Computed values

According to DFT-PBEsol, ZnC2Se2 (space group Pc) has a mean bond length between the Zn site and its 3 nearest neighbours of 2.192 angstrom.

At the DFT-PBE level, ZnBi2SnO6 (space group Cm) shows a mean bond length between the Zn site and its 3 nearest neighbours of 2.000 angstrom.